## an O vacancy with added N near the interface of amorphous SiO2 on amorphous InGaZnO4 (model 2), 0.5 Å into the amorphous SiO2 from interface 2
HSE06 results
remark: one site in one model
total spin magnetisation in charge state +2: 1 μB
shortest bond distance from the N atom, to a neighbouring O, charge state +2: 1.345 Å
intrinsic atomic orbital (IAO) partial charge of N in charge state +2: -0.49 e
largest local magnetic moment by Hirshfeld analysis, on N, charge state +2: 0.58 μB

## O vacancy near the interface of SiO<sub>2</sub> on the (0001) and (000-1) faces of 4H-SiC, 1.7 Å into the amorphous SiO2 from interface 2, the C face, (000-1), of 4H-SiC against SiO2, at a site bonded to 2 Si
HSE06 results
remark: one site in one model
total spin magnetisation in charge state 0: 0.00 μB
R<sub>min</sub>(Si-Si) across the vacancy (charge 0): 2.67 Å